Simulation summary

formula & space group & system & method & remark & principal ⁶⁷Zn hyperfine value (smallest in size) [MHz] & principal ⁶⁷Zn hyperfine value (middle in size) [MHz] & principal ⁶⁷Zn hyperfine value (largest in size) [MHz] \\
\hline
wurtzite zinc oxide & - & lead dopant on a zinc site, charge +1, spin 1/2, about C3v symmetry, nucleus: Zn with 4 O at 1.96 to 2.02 Å, 5.19 Å from the atom with the most spin & HSE06 & the isotropic part lacks core polarization & 0.80 & 0.80 & 1.27 \\
sapphire (alumina) & - & complex formed by a zinc dopant on an aluminum site and an aluminum-site vacancy, charge -2, spin 1, about C1 symmetry, nucleus: Zn with 6 O at 1.93 to 2.20 Å, part of the defect, 3.75 Å from the atom with the most spin & HSE06 & the isotropic part lacks core polarization & -8.03 & -13.4 & -14.4 \\
wurtzite aluminum nitride & P6₃mc & complex formed by a zinc dopant on an aluminum site and a zirconium dopant on an aluminum site, charge -1, spin 1/2, about Cs symmetry, nucleus: Zn with 4 N at 1.99 to 2.06 Å, part of the defect, 2.87 Å from the atom with the most spin & HSE06 & the isotropic part lacks core polarization & -0.22 & -0.51 & -2.79 \\